{"formula": "CsRb2Ir3S6", "sg": "Cm", "case": "-1% biaxial strain in the (001) plane", "xc": "PET-MAD-S 1.6+D3(BJ) (machine-learned potential)", "min. optical phonon freq. at Γ (imag. as negative) [cm⁻¹]": 71.18}
{"formula": "LiNbRhIn", "sg": "F-43m", "xc": "DFT (r2SCAN)", "mass density [g/cm³]": 8.377, "mean nearest-neighbour (NN) spacing [angstrom]": 2.734, "a-axis length [angstrom]": 6.315, "average of the 8 shortest interatomic distances from the In site [angstrom]": 2.734}
{"formula": "Sc2NS", "sg": "R-3m", "xc": "SCAN", "electronic DOS in a window of about ±0.4 eV centered on the Fermi energy [states/eV per atom]": 0.320}
{"formula": "AgZn2AlS2O2", "sg": "Fmm2", "xc": "SevenNet-l3i5+D3(BJ) (machine-learned potential)", "polycrystalline transverse sound velocity [km/s]": 2.153, "Debye temperature from elastic constants [K]": 287.8}
{"formula": "CaYPt2", "sg": "P4/mmm", "case": "+1.5% uniaxial strain along [001]", "xc": "DFT (r2SCAN)", "mean atomic volume [Å3/atom]": 21.3}
{"formula": "Ba2SrAs2", "sg": "P-3m1", "xc": "MACE-MPA-0 (machine-learned potential)", "B0 [GPa]": 26}
{"formula": "TaNbTi", "sg": "Imma", "case": "at the lattice parameters of TaNbMn", "xc": "hybrid DFT (HSE06)", "remark": "doubtful: it relaxed to a cell whose proportions differ from the given one's by over 8%", "calculated energy band gap [eV]": 0.00}
{"formula": "Mg2Si2P3As", "sg": "C2", "xc": "PBEsol+D3", "electron effective mass [m0]": 0.34}